r²SCAN+rVV10 gives a sheet of Nb3TeCl7 in P-3m1 (2 layers) an ionization energy of 5.39 eV.

hybrid DFT (HSE06) gives Zn2CdSe2Te in P3m1 an a-axis lattice constant of 4.240 angstrom, a lattice constant c of 10.40 angstrom, a mass density of 5.423 g/cm^3, a mean nearest-neighbour distance of 2.519 angstrom and a shortest interatomic distance of 2.463 angstrom.

DFT (r2SCAN) gives the point defect Se_{i}^{0} in Al2MgSe4 in I-4 (56-atom simulation cell) a maximum atomic displacement in the host lattice of 0.914 angstrom.

LDA+SOC predicts that the point defect Hf_{Pd} in CsCl-type AlPd (1 of 16 replaced) (remark: doubtful) has a substitution energy of 2.35 eV.

DFT (r2SCAN) gives SnAgSc in P63mc an a-axis lattice constant of 4.585 angstrom, a lattice constant c of 7.088 angstrom, a mass density of 6.989 g/cm^3, a mean nearest-neighbour distance of 2.805 angstrom and a shortest interatomic distance of 2.742 angstrom.

hybrid DFT (HSE06) gives a (100) slab of Ti2HfO in Cmmm (thickness t = 4.6 Å) a theoretical bandgap of 0.00 eV.

DFT (r2SCAN) gives RuPtO4 in P21/c an a-axis lattice constant of 5.502 angstrom, a b of 4.495 angstrom and a lattice constant c of 5.505 angstrom.

r²SCAN+D3(BJ) gives SnAg2S2Se in Cmc21 a mh* (harmonic average over directions) of 0.240 m_e.

hybrid DFT (HSE06) predicts that a (010) slab of Al5Co4Si in C2/m (thickness t = 7.9 Å) has a theoretical bandgap of 0.00 eV.

DFT (r2SCAN) predicts that the point defect Pd_{Sn} in SnTi2 in P63/mmc (dopant: Pd, 8.33%) has a DOS within ~0.4 eV of EF of 0.905 states/eV per atom.

r²SCAN+SOC gives a (100) slab of Ga2InP2Sb in Imm2 (thickness t = 8.1 Å) an ionization energy of 4.95 eV.

DFT (r2SCAN) predicts that Mo substituting for Sn in stannite Cu2CdSnS4 in I-42m (1 in 5) has a substitution energy of 0.24 eV.

DFT-PBEsol gives Ni3PtGe4 in Pm a DOS within ~0.4 eV of EF of 0.325 states/eV per atom, a G_VRH of 69.24 GPa, a Hill Young's modulus EH of 181.1 GPa and a Poisson's ratio from the Hill-averaged bulk and shear moduli of 0.308.

AM05 predicts that the point defect Pd_{Rh} in AlCuRhSc in F-43m (1 of 8 replaced) has a DOS within ~0.4 eV of EF of 0.546 states/eV per atom.

DFT (LDA) predicts that a (10-10) slab of Al3NiTi2 in P63/mmc (thickness t = 13.2 Å) (remark: doubtful) has a work function φ of 4.09 eV.

hybrid DFT (HSE06) gives a (110) slab of GaInLa2 in Fm-3m (thickness t = 13.5 Å) a DOS within ~0.2 eV of EF of 0.494 states/eV per atom.